Computed values

| Formula | Space group | Theory | Result |
|---|---|---|---|
| hexagonal HfZrGeC | P-6m2, no. 187 | DFT (r2SCAN) | Bader volume averaged over Hf sites 13.1 Å³; Bader volume averaged over Zr sites 13.6 Å³; Bader volume averaged over Ge sites 23.8 Å³; Bader volume averaged over C sites 14.3 Å³ |
| monoclinic Hf8C4N3 | C2/m, no. 12 | DFT (r2SCAN) | stiffness coefficient c46 -0.1 GPa |
| TiMn6Ge6 | P6/mmm | DFT (r2SCAN) | real part of the dielectric function at 633 nm 4.4; imaginary permittivity ε″ at 633 nm 27 |
| tetragonal Rb2Eu2BiSb | P4mm, no. 99 | r2SCAN+rVV10 | μ_0M_s 0.62 T |
| tetragonal Ca2AgAl7 | P4mm, no. 99 | DFT (r2SCAN) | Bader volume averaged over Ca sites 14.8 Å³; Bader volume averaged over Ag sites 32.1 Å³; Bader volume averaged over Al sites 20.6 Å³ |
| orthorhombic Sc6PdGa5 | Cmmm, no. 65 | DFT (r2SCAN) | average Sc Bader charge 1.44 e; average Pd Bader charge -1.65 e; average Ga Bader charge -1.40 e |
| triclinic C19H18O3 | P-1, no. 2 | r2SCAN+rVV10 shifted to the HSE06 gap | index of refraction at 589 nm approximately perpendicular to the bc-plane 1.66; refractive index n for 589 nm light polarised at 18° to the c axis 1.81; RI at 589 nm (vibration direction 33° from b) 2.00 |
| orthorhombic ZrWMn | Imma, no. 74 | DFT (r2SCAN) | maximum spin moment within an atomic sphere 2.47 μ_B; total energy of the lowest non-AM ordering minus that of the lowest AM ordering -232 meV per magnetic atom |